Simulation summary

Calculations on IrK2O12Ta3 (R-3m, rhombohedral) with DFT-r2SCAN yield a resistivity times mean free path along worst axis of 146 ×10⁻¹⁶ Ω m² and a spin polarisation of current of 100 %. With DFT-r2SCAN, we obtain for AuPd6Zn (C2/m, monoclinic) a resistivity times mean free path along worst axis of 16.3 ×10⁻¹⁶ Ω m². With DFT-r2SCAN, we obtain for HfRhSi (Pnma, orthorhombic) a resistivity times mean free path along worst axis of 21.7 ×10⁻¹⁶ Ω m². Calculations on Al2CoNiRh2Ti2 (P-4m2, tetragonal) with DFT-r2SCAN yield a resistivity times mean free path along worst axis of 14.1 ×10⁻¹⁶ Ω m².